According to PBEsol+SOC, La2MnAlO6 (space group R-3) has an electronic density of states near the Fermi level (within about 0.2 eV) of 0.305 states/eV per atom, a max. atomic spin moment ms of 3.534 Bohr magnetons and a highest atom-resolved orbital moment mL in absolute value of 0.014 Bohr magnetons. At the WC level, HfCuSiAs (space group P4/nmm) shows an electronic density of states near the Fermi level (within about 0.2 eV) of 0.182 states/eV per atom. At the PBEsol level, Na2SeO4 (space group Cmcm) (on the lattice of Na2SO4) (remark: without LO-TO splitting) shows a highest Γ-point phonon frequency of 934 1/cm. At the MACE-MPA-0 (machine-learned potential) level, ScAuGa (space group P-6m2) (remark: without LO-TO splitting) shows a highest Γ-point phonon frequency of 205 1/cm.